formula & symmetry & system & method & remark & result \\
\hline
Zr4NiGe & I422 & (100) surface, 6.5 Å film & DFT-HSE06 & - & density of states within about 0.2 eV of the Fermi level 0.628 states/eV per atom \\
YbFe4Ge2 & P42/mnm & (100) surface, 7.1 Å film & DFT-PBEsol & doubtful: the average over energy may be far from the value at the Fermi level itself, and can even change the other way & density of states within about 0.2 eV of the Fermi level 1.553 states/eV per atom \\
Pd$_{2}$AuCu$_{2}$ & - & (001)-oriented film, t$_{film}$ ≈ 9 Å, surface ∥ parent {110}_tet, Ni replacing the outermost Pd & DFT-PBEsol & - & density of states within about 0.2 eV of the Fermi level 1.288 states/eV per atom; spin polarisation near the Fermi level -52.01 %; largest spin moment on one atom 0.291 μB \\
tetragonal cobalt distannide(101) surface & I4/mcm, #140 & film thickness 4.1 Å & vdW-DF-C09 & - & density of states within about 0.2 eV of the Fermi level 0.942 states/eV per atom; spin polarisation near the Fermi level -35.83 %; largest spin moment on one atom 0.526 μB \\
tetragonal Ag$_{2}$Cu$_{3}$(001) surface & I4/mmm, #139 & film thickness 8.7 Å & DFT-PBEsol & - & density of states within about 0.2 eV of the Fermi level 0.304 states/eV per atom \\
Zr2PtGe & P21/m & (100) surface, 10.2 Å film & HISS & - & density of states within about 0.2 eV of the Fermi level 0.449 states/eV per atom \\
GeMn$_2$SiY & - & thin (100)-oriented layer, ~8 Å thick, outermost Mn replaced by Cr & DFT-PBEsol & - & density of states within about 0.2 eV of the Fermi level 0.641 states/eV per atom; spin polarisation near the Fermi level -27.16 %; largest spin moment on one atom 2.603 μB \\
tetragonal LaRuGe(100) surface & P4/nmm, #129 & film thickness 4.3 Å & DFT-HSE06 & - & density of states within about 0.2 eV of the Fermi level 0.893 states/eV per atom \\